DFT results

Crystal & Space group & Case & Method & Remark & Result \\
\hline
gas-phase reaction Ga(CH2tBu)Cl2 → GaCl2 + CH2tBu & - & - & a collision-limit estimate on ωB97M(2)//PBE0-D3(BJ) & not checked against measurements & log10 of the upper-bound first-order rate constant (s⁻¹) in the high-pressure limit at 200 °C -14.6; log10 of the upper-bound first-order rate constant (s⁻¹) in the high-pressure limit at 300 °C -8.5; log10 of the upper-bound first-order rate constant (s⁻¹) in the high-pressure limit at 400 °C -4.2 \\
amorphous In-Ga-Zn-O (In:Ga:Zn = 3:1:1) & - & O atom (bonded to 3 In and 1 Ga; to 2 In and 1 Ga without the defect; 3.31 Å from the defect) at an O vacancy holding two H (charge +2; as one H on metal and a hydroxyl; the missing O was bonded to 3 In and 1 Ga; nearest metals Ga at 1.7 Å, In at 2.3 Å, In at 2.6 Å, In at 2.9 Å and In at 3.3 Å) & r2SCAN meta-GGA & not checked against measurements; a learned potential made the glass; without the cell's charged background, about 0.2 eV higher per unit of positive charge; with the core hole its sign may differ & initial-state O 1s binding energy relative to the average for oxygen in the defect-free film 0.55 eV; initial-state O 1s core-level shift (CLS) from the same atom's binding energy in the pristine structure 0.29 eV \\
MoI4 + SiI3 → MoI3 + SiI4 reaction with all species adsorbed on Si-terminated Mo3Si(110) & - & - & harmonic transition-state theory on r2SCAN+rVV10//rev-vdW-DF2 & the same calculation in rev-vdW-DF2 missed its lab check on barriers; close to its periodic image, so may depend on the cell's size & log₁₀(k_1/s⁻¹), forward step, per site with θ = 1 for each adsorbed reactant, T = 200 °C 3.4; log₁₀(k_1/s⁻¹), forward step, per site with θ = 1 for each adsorbed reactant, T = 300 °C 5.0; log₁₀(k_1/s⁻¹), forward step, per site with θ = 1 for each adsorbed reactant, T = 400 °C 6.2; log10 of the backward rate constant in site⁻¹ s⁻¹ at 300 °C and unit coverages 2.1 \\
AlMe2(OiPr) adsorbed on hydroxylated monoclinic HfO2(-111), with 2.3 terminal OH, 2.3 bridging OH and 2.3 H2O per nm² & - & coverage 0.76 per nm², intact & r2SCAN+rVV10 & - & shortest bond from adsorbate O to surface Hf 2.20 Å; shortest bond from adsorbate Al to surface O 1.86 Å; largest Al-O bond length change, adsorbed minus free molecule 0.140 Å; largest C-O bond length change, adsorbed minus free molecule 0.028 Å; largest Al-C bond length change, adsorbed minus free molecule 0.026 Å \\
individual Rh ad-atom on Rh(111) whose topmost layer has one in four atoms replaced by Mg & - & - & DFT (PBEsol) & the added element's arrangement is assumed & shortest distance to an Rh atom at the transition state of the lowest-barrier hop 2.32 Å; Δz from the clean surface's topmost atom, at the saddle point of the hop with the lowest activation energy 1.57 Å; Bader charge at the saddle point of the lowest-barrier hop -0.33 e; absolute Hirshfeld spin moment of the adatom at the saddle point of the easiest hop 0.00 μB \\
missing O atom near the interface of Al2O3 with 4H-SiC(0001) & - & 5.3 Å deep in a-Al2O3 on C-face 4H-SiC (000-1), interface 2, 3 Al neighbours & HSE06 hybrid DFT & one site in one model; not converged with the cell's size; a lower structure may be missing; this method missed its lab check & thermodynamic charge-state transition energy (+2/0) measured from the valence band top of 4H-SiC 2.20 eV; E_C − ε(+2/0) of 4H-SiC 0.94 eV; E_t − E_v (+2/0), a-Al2O3 4.16 eV; trap level (+2/0) below E_C of a-Al2O3 1.28 eV \\
low-density amorphous InGaZnO4 (4.75 g/cm³) & - & O atom (bonded to 2 Ga and 1 Zn; 3.83 Å from the defect) at interstitial H (charge -1; as a hydroxyl; nearest metals Ga at 2.3 Å, Zn at 2.5 Å, Ga at 2.7 Å, Ga at 2.8 Å and Zn at 3.0 Å) & LAK on r2SCAN geometries & such values missed their lab check; a learned potential made the glass; it may ionize in a larger cell; metals trap two of the electrons, and in HSE06 such forms are almost never as stable as charge +1; includes a lasting rearrangement of the glass & ¹⁷O quadrupole coupling C_Q (eQV_zz/h) 5.08 MHz \\
clean Ge(001)-2×1 at an in-plane strain of −1.5% & - & reaction Si2H6(g) → Si2H5* + H* (dissociative adsorption) at the two atoms of one dimer (bare Ge and bare Ge), lateral cell area of 2.48 nm² & r2SCAN+rVV10 & - & formed Si-Ge bond length in the final state (FS) 2.38 Å; formed H-Ge bond length in the final state (FS) 1.54 Å \\
the 180° domain wall on (11-20) in wurtzite MgS & - & the armchair inversion boundary & HSE06 on r2SCAN+rVV10 geometries & not checked against measurements & σ_DW 89.4 mJ/m²; energy barrier for domain-wall motion by one step, per unit area 101.6 mJ/m² \\
diamond cubic elemental silicon & - & platinum–hydrogen complex (Pt_Si–H_i), Q = 0, S = 1/2, point group ~Cs & r2SCAN on HSE06 geometries & - & total net spin on hydrogen atoms 0.01 electrons; total net spin on platinum atoms 0.19 electrons; total net spin on silicon atoms 0.80 electrons \\
quartz (silicon(IV) oxide) & P3_221, #154 & substitutional phosphorus on the oxygen site (P_O), +1 charge state, S = 1, near-C1 symmetry & HSE06 hybrid DFT & the ground state is unsure & total net spin on oxygen atoms 0.34 electrons; total net spin on phosphorus atoms 1.55 electrons; total net spin on silicon atoms 0.11 electrons \\
am-Al2O3 with 7.2 F per nm² of surface & - & reaction Al(NMe2)* + F* + HNMe2(g) → Al(NMe2)2* + HF(g) at a top Al atom (originally bonded to 2 O and 2 F), A = 1.11 nm² per surface cell & ωB97M-V//r2SCAN+rVV10 & not checked against measurements; a state may be metastable; one patch of a glass that a learned potential made; the surface is metastable, as it has a lower form & reaction energy ΔE for taking up the ligand 1.20 eV \\